Simulation summary

Task: estimate the PBEsol result for InGaCdO4 (Imma, No. 74).
Answer: lowest zone-centre optic mode frequency (negative when imaginary) 94.26 cm-1, lattice thermal conductivity (κ_xx + κ_yy + κ_zz)/3 at 300 K 11.39 W m-1 K-1 and average lattice thermal conductivity of the isotopically pure crystal at 300 K 11.50 W m-1 K-1

Task: estimate the r2SCAN+D3(BJ) result for O1-NiO2 (P-3m1) (+1.5% uniaxial strain along [1-100]).
Answer: lowest zone-centre optic mode frequency (negative when imaginary) 522.5 cm-1, lattice thermal conductivity (κ_xx + κ_yy + κ_zz)/3 at 300 K 235.4 W m-1 K-1, lattice thermal conductivity κ_⊥ (normal to c) at 300 K 351.0 W m-1 K-1, c-axis phonon thermal conductivity κ_ph at T = 300 K 4.132 W m-1 K-1 and average lattice thermal conductivity of the isotopically pure crystal at 300 K 283.5 W m-1 K-1

Task: estimate the r2SCAN result for B33 NiTi (biaxially strained by -1.5% in the (001) plane).
Answer: lowest zone-centre optic mode frequency (negative when imaginary) 159.2 cm-1

Q: What does HSE06 give for AgCu5 (P4/mmm)?
A: The lowest zone-centre optic mode frequency (negative when imaginary) is 78.22 cm-1.

Task: estimate the r2SCAN result for BaFeRhP2 (I-4m2, No. 119).
Answer: lowest zone-centre optic mode frequency (negative when imaginary) 86.10 cm-1

Task: estimate the PET-MAD-S 1.6 (machine-learned potential) result for Mg4Pd2SnGe (P-6m2, No. 187).
Answer: lowest zone-centre optic mode frequency (negative when imaginary) 64.88 cm-1

Task: estimate the r2SCAN result for ThTlInF6 (P-6, No. 174) (biaxially strained by +3% in the (0001) plane).
Answer: lowest zone-centre optic mode frequency (negative when imaginary) -34.15 cm-1, one-third of the trace of the high-frequency dielectric tensor 3.250 and zero-frequency electronic refractive index (directional average) 1.803

Q: What does HSE06 give for Ti2WC2 (R3m)?
A: The lowest zone-centre optic mode frequency (negative when imaginary) is 134.5 cm-1.

Task: estimate the PBEsol result for TiCu2Al (F-43m, No. 216) (in the TiCu2Ga lattice).
Answer: lowest zone-centre optic mode frequency (negative when imaginary) 174.8 cm-1, λ 0.379 and electron mean free path λ (300 K) 4.282 nm

Task: estimate the LDA result for Cs2TiF4Cl2 (C2/m, No. 12) (at 3 gigapascals).
Answer: lowest zone-centre optic mode frequency (negative when imaginary) 52.60 cm-1

Task: estimate the r2SCAN result for Ba6NaCd2In3 (Immm, No. 71) (biaxially strained by +1% in the (010) plane).
Answer: lowest zone-centre optic mode frequency (negative when imaginary) 24.30 cm-1

Q: What does r2SCAN give for CdO (P6_3mc, No. 186)?
A: The lowest zone-centre optic mode frequency (negative when imaginary) is 16.21 cm-1.